crystal & space group & case & method & remark & result \\
\hline
(11-20)-oriented Mo₂Ru₃Ni surface & P-6m2 & 5.4 Å thick & LDA & - & calculated band gap 0.00 eV \\
LaScC & Pmmn & neutral C vacancy, 36-atom cell, from the pure elements & GGA-PBEsol & - & formation energy 1.13 eV \\
Mg₂MoPd₉ & P4/mmm & indium on the magnesium site, site fraction 1/8 & GGA-PBEsol & - & density of states within about 0.4 eV of the Fermi level 0.751 states/eV per atom \\
WMoRu5Co & Amm2 & neutral Ru vacancy (site 1 of 3), 32-atom cell & HSE & - & density of states within about 0.4 eV of the Fermi level 0.625 states/eV per atom \\
K4Au4Se7S & Imm2 & - & HSE & - & calculated band gap 1.79 eV \\
PdPt₅Cu₄ & P2/m & - & r²SCAN & doubtful: it includes the strain energy of another functional's geometry & formation energy -0.07 eV/atom \\
LiSbF6 & R-3 & (10-10) surface, 4.5 Å film & GGA-PBEsol & - & surface energy 1.30 J/m2 \\
Pd₈Zn₂As & Immm & - & r²SCAN+SOC & - & density of states within about 0.4 eV of the Fermi level 0.420 states/eV per atom \\
Hf₈Sn & I4/mmm & - & r²SCAN & - & density of states within about 0.2 eV of the Fermi level 0.922 states/eV per atom \\
Zr₄In₂N & I4₁/amd & - & r²SCAN & - & density of states within about 0.4 eV of the Fermi level 0.573 states/eV per atom \\
Sc₃SiSe₂ & Immm & - & r²SCAN & - & calculated band gap 0.00 eV \\
α′-Ag₃In & - & platinum on the indium site, site fraction 1/8 & MACE-MPA-0 (machine-learned potential) & - & substitution energy 0.19 eV \\
RbAgF₂ & R-3m & neutral rubidium on the silver site, calculated in a cell of 28 atoms & HSE & - & calculated widest gap near the Fermi level 4.374 eV; calculated gap between filled and empty levels 4.374 eV \\
Mo3Pd13 & Amm2 & neutral Pd-on-Mo antisite (next to 1 Mo and 11 Pd), 32-atom cell & GGA-PBEsol & - & density of states within about 0.4 eV of the Fermi level 0.981 states/eV per atom \\
Nb₄Co₄SiGe₃ & P-43m & - & MACE-MPA-0 (machine-learned potential) & - & transverse speed of sound in a polycrystal 3.259 km/s; elastic Debye temperature 434.5 K \\
MgZrGa₆ & P4/mmm & neutral magnesium vacancy, supercell size: 32 atoms, reference: pure elements & r²SCAN+SOC & doubtful & formation energy 0.15 eV \\
(110)-oriented WMoAl₂ surface & P4mm & 9.1 Å thick & r²SCAN & - & surface energy 2.04 J/m2 \\
Mn₃Rh & - & (111) slab, approximately 8 Å thick & optPBE-vdW & - & work function 5.13 eV \\
Rh7Pt & Fm-3m & Ni substituting for Pt, 1 in 4 & r²SCAN+rVV10 & - & substitution energy 0.43 eV \\
CdSnSCl2 & Cmcm & - & r²SCAN & doubtful & electron effective mass 0.76 m_e \\
MoWSb₃ & Cm & - & SCAN & - & calculated band gap 0.00 eV \\
Ir₃Si & I4/mcm & molybdenum on the iridium site (12-fold site), site fraction 1/24 & r²SCAN+SOC & - & density of states within about 0.4 eV of the Fermi level 0.584 states/eV per atom \\
ScGaAl₂N₄ & Pm & - & RPA@r²SCAN & - & formation energy -1.34 eV/atom \\
(100)-oriented Mg₅Se₄Te surface & I-4m2 & 8.6 Å thick & HSE & - & calculated band gap 2.94 eV \\
V4Ru4Ir5 & I4/m & - & GGA-PBEsol & - & lowest optical phonon at the zone centre (negative if imaginary) 78.35 cm⁻¹ \\
(001)-oriented CaPdAs₂ surface & Cmcm & 9.3 Å thick & HSE & - & work function 4.08 eV \\
CaIrO3 & P6322 & V substituting for Ir, 1 in 6 & r²SCAN & - & lattice constant a 5.462 Å; lattice constant c 5.176 Å; mean distance from the doped site to its 6 nearest neighbours 1.914 Å; change in volume per atom -0.953 % \\
AlIn₃N₄ & Pm-3m & - & GGA-PBEsol & - & volume 11.7 Å³/atom \\
Ti5In11 & P4mm & - & r²SCAN & - & lattice constant a 4.249 Å; lattice constant c 18.13 Å \\
MgVPd₁₄ & P4/mmm & neutral palladium vacancy (site 2 of 5), calculated in a cell of 32 atoms & GGA-PBEsol & - & density of states within about 0.4 eV of the Fermi level 1.169 states/eV per atom; net spin moment of the cell 0.000 μB; largest spin moment on one atom 0.000 μB \\
Cd₃Hg₃S₄Se₂ & P1 & - & PBEsol+D3(BJ) & doubtful: it includes the strain energy of another functional's geometry & formation energy -0.37 eV/atom \\
(010)-oriented Ag₂Al surface & Cm & 7.3 Å thick & HISS & doubtful: it includes the strain energy of another functional's geometry & surface energy 1.01 J/m2 \\